{"compound": "low-cristobalite SiO₂(101) (single-silanol coverage: 4.9 nm⁻²)", "system": "band of the Si-O stretch of O bonded to Si and Sn (mixed with the Sn-O stretch of O bonded to Si and Sn; one mode per cell) at the reacting site before the step Sn-O-H* + HfCl4 → Sn-O-HfCl3* + HCl (earlier: SnCl4 binds at O-H and loses Cl as HCl, then H2O replaces the grafted group's Cl with OH, releasing HCl (three times)), 1.6 nm² cell", "method": "DFT (PBEsol)", "bond length averaged over the stretching bonds [Å]": 1.617}